First-principles data

| formula | case | theory | remark | result |
|---|---|---|---|---|
| amorphous solid Ta36Si24N40 | quenched from the melt | PBEsol | a learned potential made the glass | density of states at the Fermi level 0.32 states/(eV atom) |
| reaction Ru(Me-amd)2* → Ru(Me-amd)* + Me-amd* on Ru(0001) | Me-amd: N,N'-dimethylacetamidinate | optB88-vdW//rev-vdW-DF2 | the same calculation in rev-vdW-DF2 missed its lab check | activation barrier relative to the adsorbed reactant 0.61 eV |
| Al_Pd in a-Pd80Si20 | mean of the per-site values | RPBE on r2SCAN geometries | not checked against measurements; a learned potential made the glass; some hops differ from the host atom's; sites were chosen for an easy hop of the host's atom | E_bind to an adjacent Pd vacancy (> 0 for attraction) -0.09 eV |
| the reaction Al(N(CH3)2)3* + TiCl4* → Al(N(CH3)2)3Cl* + TiCl3* on Al-terminated γ-TiAl(110) | - | harmonic transition-state theory on r2SCAN+rVV10//rev-vdW-DF2 | the same calculation in rev-vdW-DF2 missed its lab check on barriers; the slab's lower magnetic state isn't used | log10 of the forward rate constant in site⁻¹ s⁻¹ at 200 °C and unit coverages 0.6; log10 of the forward rate constant in site⁻¹ s⁻¹ at 300 °C and unit coverages 2.8; log10 of the forward rate constant in site⁻¹ s⁻¹ at 400 °C and unit coverages 4.4 |
| formation of CH4 and SiF(OH)3 from Si(OH)3(CH3) and HF in aqueous solution | in pure water, 1 M undissociated molecules, continuum solvation only | DLPNO-CCSD(T)/CBS//B3LYP-D4 plus ωB97M-V/SMD solvation | checked against only a few measurements; the continuum hydrates HF too weakly | ΔG of reaction (25 °C) -135.2 kJ/mol |
| a-In-Ga-O (cation ratio In:Ga = 1:1) | In atom (bonded to 6 O; 3.20 Å from the defect) at an O vacancy (charge +2; the missing O was bonded to 1 In and 2 Ga; nearest metals Ga at 1.8 Å, In at 2.3 Å, Ga at 2.7 Å, Ga at 2.8 Å and In at 3.2 Å) | LAK on r2SCAN geometries | such values missed their lab check, which had only other elements; a learned potential made the glass; includes a lasting rearrangement of the glass | ¹¹⁵In C_Q 156 MHz |
| hydroxylated m-ZrO2(-111) (4.5 bridging OH nm⁻²) | etch step *Zr + *OH + HI(g) → *Zr-I + H2O(g) (HI turning OH into H2O), surface area of 1.33 nm² per cell | r2SCAN+rVV10 | - | zero-point correction to the adsorption energy before reaction 0.04 eV; ZPVE correction to ΔE_rxn (separated products relative to separated reactants) 0.06 eV |
| amorphous 1:2:1 indium-gallium-zinc oxide | Ga atom (bonded to 4 O at 1.81 to 1.89 Å) (the 3rd highest in coupling of 3 such), pristine, quenched model 4 | HSE06 on r2SCAN geometries | such values missed their lab check; a learned potential made the glass | ⁷¹Ga quadrupolar coupling constant C_Q -14.9 MHz |
| single Mg-for-Ni substitution 0.2 Å under the mixed Al–Ni termination of NiAl(110) | structural relaxation displaces magnesium from the site | r2SCAN+rVV10 on rescaled rev-vdW-DF2 geometries | the same calculation in rev-vdW-DF2 missed its lab check on pure metals | Mg-on-Ni substitutional formation energy E_form with chemical potentials from the elemental solids (Ni ferromagnetic) 0.36 eV; segregation energy relative to the equivalent site 4.2 Å below the surface (negative if this site is favored) -1.83 eV |
| H-terminated Ge(110) (apart from the reaction site) | band of the scissor of AsH2 bonded to Ge (one mode per cell) at the reacting site after the step AsH3(g) → AsH2* + H* (at two bonded surface atoms (bare Ge and bare Ge)), in-plane cell area of 1.4 nm² | r2SCAN+rVV10 | the product may have lower forms | harmonic wavenumber 975 1/cm; harmonic frequency ω of the deuterated analog (D for H) 694 1/cm |
| amorphous InGaZnO4 of low density (4.75 g/cm³) | Ga atom (bonded to 4 O at 1.84 to 1.86 Å), defect-free, quenched sample 1 | r2SCAN with semicore states | such values missed their lab check; a learned potential made the glass | ⁷¹Ga quadrupolar coupling constant C_Q 18.6 MHz |
| antipolar orthorhombic (Pbca) ZrO2 with Ti on 6.25% of the cation sites | clamped to the polar phase's (111) plane at +1% biaxial strain, in its own lowest orientation, one quasi-random Zr30Ti2O64 cell | HSE06 on r2SCAN+rVV10 geometries | not checked against measurements | ΔE relative to the polar Pca2_1 film 12.2 meV per formula unit |